Calculated properties

ordered Hf0.25Zr0.75O2 (space group I-42m, #121)
functional: r2SCAN
net magnetic moment: 0.00 μB per atom

Mg2 Ni9 O13 (space group Cm, #8)
functional: r2SCAN
remark: the magnetic order is undecided
net magnetic moment: 0.00 μB per atom

In3 La3 Ni2 (space group C2/m, #12)
functional: r2SCAN
net magnetic moment: 0.00 μB per atom

In1 Na1 Te4 Zn2 (space group I-42m, #121)
functional: r2SCAN+rVV10
net magnetic moment: 0.00 μB per atom